First-principles data

Zr2O (P312), (11-22) surface by r2SCAN -> work function 3.5 eV
Ca2MnPt2 (Immm), (013) surface by r2SCAN -> work function 3.3 eV